Simulation summary

| Crystal | System | Method | Remark | ε(+1/0) above the valence band of orthorhombic-phase Hf0.5Zr0.5O2 [eV] | (+1/0) charge transition level relative to the o-Hf0.5Zr0.5O2 CBM, measured downward [eV] | Thermodynamic transition level ε(+1/0) relative to the valence band maximum of amorphous SiO2 [eV] | Conduction band minimum of amorphous SiO2 minus the (+1/0) charge transition level [eV] |
|---|---|---|---|---|---|---|---|
| Hf on Si's site near the interface of orthorhombic Hf0.5Zr0.5O2(100) on amorphous SiO2 | 2.1 Å into the amorphous SiO2 from interface 2, at a site bonded to 4 O | DFT-HSE06 | one site in one model; a metastable level; includes a wider rearrangement of the stack; not converged with the cell's size; this method missed its lab check | 1.68 | 3.89 | 2.18 | 5.29 |